First-principles data

When V4Rh4Ir5 [I4/m] is calculated with r2SCAN meta-GGA, the ε$_2$^inter(3 eV) is 28 and the ε$_2$^inter(5 eV) is 8.4.
We ran r2SCAN meta-GGA on Ca$_2$CuP [Amm2, orthorhombic] and found that its average Bader charge of Ca is 1.35 e, its average Bader charge of Cu is -0.99 e and its average Bader charge of P is -1.71 e.
When Mg$_{14}$ZnAl [Amm2, orthorhombic] is calculated with r2SCAN meta-GGA, the unscreened Drude plasma frequency ħω_p is 6.13 eV, the minimum principal-axis bare plasma energy ħω_p,min is 6.04 eV, the lowest bulk plasmon energy is 11.28 eV, the plasmonic FOM (−Re ε/Im ε) at 633 nm is 3.0, the α$_s$ (opaque sample) is 11 % and the visible transmittance T$_{vis}$ at a film thickness of 10 nm is 21 %.
When Sc$_3$VRu$_4$ [R-3m, rhombohedral] is calculated with r2SCAN meta-GGA, the stiffness matrix element C$_{11}$ is 278 GPa, the stiffness matrix element C$_{12}$ is 120 GPa, the stiffness matrix element C$_{13}$ is 135 GPa, the stiffness matrix element C$_{33}$ is 263 GPa, the stiffness matrix element C$_{44}$ is 97.1 GPa and the stiffness matrix element C$_{14}$ is 22.5 GPa.
When PrCu2Sn2 [P4/nmm, No. 129] is calculated with r2SCAN meta-GGA, the shortest Cu–Sn distance is 2.53 Å and the shortest Pr–Cu distance is 3.37 Å.
When LaAl$_3$Si$_2$ [P6/mmm, hexagonal] is calculated with r2SCAN meta-GGA, the ε$_2$^inter(3 eV) is 20 and the ε$_2$^inter(5 eV) is 7.6.
When C$_8$H$_{10}$N$_4$O$_2$ [P2$_1$/c, monoclinic] is calculated with r2SCAN+rVV10, the average Bader volume of C is 9.7 Å³, the average Bader volume of H is 3.9 Å³, the average Bader volume of O is 15.2 Å³ and the average Bader volume of N is 13.9 Å³.
When MgNi$_4$Ga$_3$ [R-3m, rhombohedral] is calculated with r2SCAN meta-GGA, the bulk modulus B$_0$ is 149 GPa.